Calculated properties

formula  symmetry  case  theory  remark  result
W4Mn3  R-3m  -  PBEsol  without LO-TO splitting  ω_max(Γ) 240 1/cm
GaBr2  Cm  on the lattice of GaI2  rev-vdW-DF2  doubtful  electron effective mass m* 2.50 m_0
Y3TiSn2N2  P3m1  -  HSE06  -  density of electronic states g(E) within roughly 0.2 eV on either side of the Fermi level 0.360 states/eV per atom
cupric oxide  R3m, #160  -  MS1  -  density of electronic states g(E) within roughly 0.2 eV on either side of the Fermi level 1.130 states/eV per atom
IrPtNi3Al5  P4mm, #99  +2.4% biaxial strain in the (001) plane  BLYP  -  calculated bandgap 0.0 eV
Bi7PS12  Pm, #6  -  HSE06+D3  -  cell volume per atom 25 Å³ per atom
V5RhIn2  P-4m2, #115  +4.5% shear strain between [100] and [001]  r²SCAN  -  density of electronic states g(E) within roughly 0.2 eV on either side of the Fermi level 0.625 states/eV per atom; energy relative to the unstrained structure 3.945 meV atom⁻¹; stress in shear 1.951 GPa
ThSi2-type YSi2  I41/amd  -  PET-MAD-S 1.6 (machine-learned potential)  -  B0 84 GPa